1. alpha-quartz silicon(IV) oxide (space group P3221), H_{i}–O_{i} center, charge +1, C1 symmetry, local vibrational mode: the highest of 3, mainly a stretch of O-H: r2SCAN (remark: rough, as the stretch pulls hard on its neighbours) harmonic wavenumber 3143 cm-1, harmonic vibrational frequency of the deuterated defect (H → D) 2299 cm-1, harmonic vibrational frequency with ¹⁸O substituted for ¹⁶O at the defect O atom 3132 cm-1
2. Si(110) covered with hydrogen except at the reacting site, band of the Ge-Si stretch of SiH3 bonded to Ge (mixed with the motion of the slab's own bonds; one mode per cell) at the reacting site after the step SiH4(g) → SiH3* + H* (at two bonded surface atoms (bare Ge and bare Ge)), in-plane cell area of 1.3 nm²: rev-vdW-DF2 (remark: the product may have lower forms) harmonic wavenumber 327 cm-1